Simulation summary

Q: What does rev-vdW-DF2//r²SCAN+rVV10 give for Sn(NMe2)4 adsorbed on Si(100)-(2×1), with one OH and one H on each dimer, and every OH on the same side of the row (coverage 0.85 per nm², reacted: split into SnC6H19N3 (with H from the surface, on Si) and C2H6N (on Si), 1 Sn-N bond opened) (remark: not checked against measurements; other products may be lower)?
A: The reactive chemisorption energy, gas-phase reference (negative = exothermic) is -1.45 eV.